Calculated properties

formula & space group & case & method & result \\
\hline
chalcopyrite copper indium telluride & - & - & r2SCAN+rVV10 & relative energy of the α-NaFeO2-type form 152 meV per atom \\
Ge7SiTe8 & Fm-3m & - & r2SCAN+rVV10 & volume 25.9 Å³/atom \\
ThCrB$_{4}$ & Pbam & - & r2SCAN meta-GGA & formation energy -0.57 eV/atom \\
Al$_{4}$HfO$_{8}$ & C2/m & - & r2SCAN meta-GGA & shear modulus 94 GPa; Young's modulus 240 GPa \\
CaLa$_{2}$SnN & P4/mmm & - & r2SCAN meta-GGA & magnetic moment 0.00 μB/atom \\
ordered In$_{0.75}$Al$_{0.25}$P & P-43m & - & r2SCAN+rVV10 & magnetic moment 0.00 μB/atom \\
CrGa4 & Im-3m & (211) surface, no spin & r2SCAN meta-GGA & surface energy 1.65 J/m2 \\
Y$_{2}$GaAs & Cmcm & - & r2SCAN meta-GGA & density 5.46 g/cm³; energy above competing phases 15 meV/atom; cohesive energy 4.76 eV/atom; states at Fermi level 0.38 per eV per atom \\